First-principles data

Y2Mg3Al2 (Cmmm) by r²SCAN => ε″ (interband, 3 eV) 9.0, ε″ (interband, 5 eV) 4.8
Ca2Pt5Ge3 (Ibam) by r²SCAN => DOS at the Fermi level 0.52 per eV per atom